C$_{11}$H$_{10}$N$_2$O$_5$ (P$\bar{1}$); r²SCAN+rVV10; volume: 9.2 Å³ per atom
AgTaNbS$_4$ (P3m1); r²SCAN+rVV10; resistivity times mean free path along worst axis: 657 ×10⁻¹⁶ Ω m²
Sr$_2$CaNi$_7$B$_2$ (R$\bar{3}$m); r²SCAN (remark: metallic, and in good metals electrons carry most of the heat); bulk over shear modulus: 2.06; longitudinal sound speed: 5.09 km/s; transverse sound speed: 2.76 km/s; mean sound speed: 3.08 km/s; Debye temperature: 381 K; minimum lattice thermal conductivity: 1.0 W/(m K)
CrH$_2$P$_3$O$_{10}$ (P2$_1$/c); r²SCAN+U; mean electron effective mass: 36.00 electron masses
Y5NbRu6 (Immm); r²SCAN; elastic constant (C11): 210 GPa; elastic constant (C12): 75.9 GPa; elastic constant (C13): 116 GPa; elastic constant (C22): 242 GPa; elastic constant (C23): 79.8 GPa; elastic constant (C33): 208 GPa
SrCuF6 (R-3m); r²SCAN; absorption of a small sphere in water (400 to 700 nm): 16 μm²/μm³; absorption of a small sphere in water (700 to 1350 nm): 5.1 μm²/μm³
Pd$_4$Al$_3$ (R$\bar{3}$); r²SCAN; colour CIELAB (L*): 81; colour CIELAB (a*): 2; colour CIELAB (b*): 21; colour CIELAB (C*): 21
Ti$_6$In$_2$H (Fm$\bar{3}$m); r²SCAN; mean Bader charge (Ti): 0.67 e; mean Bader charge (In): -1.58 e; mean Bader charge (H): -0.89 e
RbCl$_3$ (Pnma); r²SCAN+rVV10; gap slope with pressure: -14.6 meV/GPa; computed gap slope with log volume: 0.22 eV; computed least direct gap slope with log volume: 0.02 eV; hydrostatic bulk modulus: 15.3 GPa
BaPd$_3$Sn$_2$ (P6mm); r²SCAN; unscreened plasma energy of free electrons: 3.77 eV; least unscreened plasma energy over polarisations: 3.02 eV; lowest plasmon: 10.78 eV; plasmonic quality −ε1/ε2 at 633 nm: 0.20; sunlight absorbed by an opaque piece: 46 %; daylight through a 10 nm film: 35 %
Cs$_2$AuNbS$_4$ (Fddd); r²SCAN+rVV10; electron mass (along b): 2.0 m_e; electron mass (along c): 2.0 m_e; electron mass (along a): 2.1 m_e
Ni$_2$IrCu (Cmmm); r²SCAN; volume: 11.8 Å³ per atom